formula & space group & system & theory & remark & energy of CH4's fragments side by side in r2SCAN [eV] \\
\hline
Cu2CdGeTe3S & Cm & (010) surface & DFT (r2SCAN) & on (010), C next to Cd and Cu, H to Cu and Te & 1.26 \\
N$_{3}$ScZr$_{2}$ & Immm & (103)-oriented surface & DFT (r2SCAN) & on (103), C next to Zr, H to N & 0.85 \\
D023 hafnium trialuminide & I4/mmm & (114)-oriented surface & DFT (r2SCAN) & on (114), next to Al and Hf & -0.22 \\
YbAgAl2 & R-3m & (02-21) surface & DFT (r2SCAN) & on (02−21), nearest to Al & -0.52 \\
AgGaHg$_{2}$Se$_{4}$ & I$\bar{4}$2m & (102)-oriented surface & DFT (r2SCAN) & on (102), C next to Ga, H to Se & 0.30 \\
N$_{3}$NdTh$_{2}$ & Fddd & (010)-oriented surface & DFT (r2SCAN) & on (010), C next to Th, H to N & 0.49 \\
Mn$_{3}$Pd$_{7}$ & C2/m & (510)-oriented surface & DFT (r2SCAN) & on (510), next to Pd & 0.09 \\
Sm2Rh3Ga & R-3m & (01-12) surface & DFT (r2SCAN) & on (01−12), next to Rh and Sm & -0.49 \\
Cu$_{2}$GeSTe$_{3}$Zn & Cm & (010)-oriented surface & DFT (r2SCAN) & on the ZnGeTeS side of (010), C next to Zn, H to Te & 1.55 \\
MnNi$_{2}$ & I4$_{1}$/amd & (116)-oriented surface & DFT (r2SCAN) & on (116), next to Mn and Ni & -0.39 \\
FeMn$_{7}$ & Fm$\bar{3}$m & (111)-oriented surface & DFT (r2SCAN) & on the Mn3Fe side of (111), C next to Mn, H to Fe and Mn & -0.30 \\
Ag$_{2}$HgSSnTe$_{3}$ & Cm & (010)-oriented surface & DFT (r2SCAN) & on (010), C next to Ag, H to Te & 1.72 \\